We ran PBEsol on Re_4 on single-layer MoSe2 (adsorption only, no surface reaction) (remark: the same calculation in r2SCAN+rVV10 missed its lab check; rests on an intact structure that is metastable against reacting with the surface) and found that its energy of the heaped or upright form less the flat-lying form is -1.32 eV.